Q: What does RPBE//r²SCAN+rVV10 give for the etch step (*O)3SiF + HCl(g) → (*O)2SiClF + *OH (HCl breaking the Si-O back bond) on amorphous SiO$_{2}$ surface with 1.4 free OH/nm² (cleavage of the 1.65 Å bond of the Si initially coordinated by F at 1.58 Å and O at 1.63, 1.63 and 1.65 Å, cell area 1.45 nm²) (remark: r2SCAN+rVV10 missed its lab check on barriers; one patch of a glass that a learned potential made; one site of one small amorphous model; other bonds change too; the surface is metastable, as it has a lower form)?
A: The energy barrier from the adsorbed reactants to the transition state is 1.25 eV, the ΔE‡ measured from the separated reactants is 1.41 eV, the E$_{a}$,rev is 2.29 eV and the overall E$_{a}$ (max. rise from any state to a later state) is 1.41 eV.

Task: estimate the HSE06-D3(BJ)//r²SCAN+rVV10 result for the reaction MoO2Cl2 → MoOCl2(H)* + O* (in which the surface's Si-Si bond parts, with what it took from the surface in brackets) on Si(100)-(2×1), with one OH and one H on each dimer, and every OH on the same side of the row (1.18 nm² cell) (remark: r2SCAN+rVV10 missed its lab check on barriers).
Answer: E$_{a}$ from the adsorbed state 1.13 eV and transition-state energy referenced to the reactants at infinite separation 0.08 eV